compound  theory  remark  change in work function due to adsorption of one adsorbate per 1.07 nm² [eV]
C adatom on Si-terminated HfSi(210) (lattice parameters b < c < a)  rev-vdW-DF2  the surface itself rearranges  -0.05